Computed values

trigonal LaScO₃ (space group P3̄m1) | mBJ | mean electron effective mass 1.96 electron masses
orthorhombic AuAsF₄ (space group Cmmm) | optB88-vdW | mean electron effective mass 0.73 electron masses
orthorhombic Ba₃HfTi₂O₉ (space group Pmm2), -0.8% uniaxial strain parallel to [010] | GGA-PBEsol | mean electron effective mass 0.73 electron masses
tetragonal AgCuAl₂Se₄ (space group I4̄) | PBE+D3(BJ) | mean electron effective mass 0.12 electron masses
monoclinic CaPbHfTiO₆ (space group Pm), pressurized to 6 GPa | GGA-PBEsol (remark: doubtful) | mean electron effective mass 0.81 electron masses
rhombohedral Pb₄SSeTe₂ (space group R3m), biaxially strained by +2% in the (0001) plane | mBJ | mean electron effective mass 0.18 electron masses
monoclinic LaLuY₂O₆ (space group Pm), -1% uniaxial strain parallel to [010] | r²SCAN (remark: doubtful) | mean electron effective mass 1.21 electron masses
MgZn3S2Se2 (space group P3m1), at 4 GPa | WC | mean electron effective mass 0.16 electron masses
LiBiZrTiO6 (space group Cm) | WC | mean electron effective mass 2.27 electron masses
dolomite-type CaB₂SnO₆, pressurized to 3 GPa | GGA-PBEsol | mean electron effective mass 0.70 electron masses
TiWO5 (space group Cc), +1.6% biaxial strain in the (100) plane | GGA-PBE | mean electron effective mass 1.39 electron masses
CdSiMoO6 (space group P312) | LDA | mean electron effective mass 1.07 electron masses
rhombohedral Al₅P₂As₃ (space group R3m) | GGA-PBEsol | mean electron effective mass 0.32 electron masses
MgPb5Se3Te3 (space group P3m1) | PBE+D3(BJ) | mean electron effective mass 0.35 electron masses
hexagonal K₅AgSe₃ (space group P6̄2m) | PBE+D3 | mean electron effective mass 0.26 electron masses
rutile ZnF2 (space group P42/mnm), +2.4% biaxial strain in the (001) plane | GGA-PBE | mean electron effective mass 0.44 electron masses
rhombohedral MgPbO₃ (space group R3c) | GGA-PBEsol | mean electron effective mass 0.27 electron masses
rhombohedral Ge₃Si₃N₈ (space group R3̄m), +1.5% biaxial strain parallel to (0001), zero out-of-plane strain | GGA-PBE (remark: doubtful) | mean electron effective mass 0.26 electron masses
monoclinic TiMoN₂O₂ (space group C2/m), biaxially strained by +1% in the (010) plane | GGA-PBE | mean electron effective mass 0.92 electron masses
trigonal WMoSSe₃ (space group P3m1), -2.25% biaxial strain parallel to (0001), zero out-of-plane strain | PBE+D3(BJ) | mean electron effective mass 0.42 electron masses
orthorhombic Hf₂Sn₃O₁₀ (space group Cmmm) | r²SCAN | mean electron effective mass 0.36 electron masses
Be4I5Br3 (space group P1), at 1.5 GPa | PBEsol+D3(BJ)+SOC | mean electron effective mass 0.48 electron masses
orthorhombic AlB₇N₈ (space group Cmm2), -3% [001] uniaxial strain, lateral dimensions fixed | GFN1-xTB (tight binding) (remark: doubtful) | mean electron effective mass 1.17 electron masses
rhombohedral ScInAl₂O₆ (space group R3), biaxially strained by -3% in the (0001) plane | GGA-PBEsol | mean electron effective mass 0.44 electron masses